[DFT (r2SCAN)] calcite-type GaBO3 (space group R-3c, no. 167), neutral interstitial hydrogen atom, 40 atoms per supercell: largest host-atom relaxation distance = 0.154 Å
[DFT-PBE] Cd3S2Se (space group P3m1, no. 156), neutral native cadmium interstitial, 36 atoms per supercell: largest host-atom relaxation distance = 0.163 Å